With r²SCAN, we obtain for Li29Zn2O(CN2)15(NH2) in Cm a formation energy from the elements of -0.72 eV/atom. With r²SCAN, we obtain for CsSc2W6Si6N18 in C2/m an elongation of the equilibrium morphology of 1.04, a flatness of the crystal's equilibrium form of 18.94 and a Wulff crystal sphericity of 0.30.